First-principles data

compound, space group, case, method, remark, result
α-O3SiSr, -, -0.8% (100) biaxial strain, HSE, without LO-TO splitting, highest phonon wavenumber at q = 0 (without LO–TO splitting) 1163 cm-1
Sc2Mn3Ir, R-3m, -, SevenNet-l3i5 (machine-learned potential), -, E_form -0.41 eV/atom
MgGeP2O8, C2/m, -, r²SCAN+D3(BJ)-ATM, -, low-frequency dielectric constant 8.2
Sc2MnAuC, P4/mmm, at 4 GPa, HSE, not the ground state, calculated energy gap 0.00 eV